Simulation summary

compound; space group; system; theory; remark; ε(+2/+1) − E_VBM at +2% biaxial (001) strain [eV]
4H-SiC; P63mc; Si on C's site next to a vacancy of C, in its lowest form at each charge; HSE06; "a charge isn't stable at this strain; not checked against measurements"; 1.180